First-principles data

N2 bound to the (001) face of NaF strained by +2% by CCSD(T) embedded in MP2 and periodic PBE-D3 -> binding energy 0.0825 eV
threefold-coordinated oxygen vacancy adjacent to two Sc atoms in 4 nm HfO2 on 4.5 nm SiO2 by our DFT code (r2SCAN, Freysoldt) -> binding energy 1.63 eV, memory window (MW) 2.62 V, log10 of the retention time in seconds 11.2, log10 of the erase time in seconds -2.45
H2O/LiCl(001) (Na site, ε = −2%) by VASP (PBE-D3) -> binding energy 0.433 eV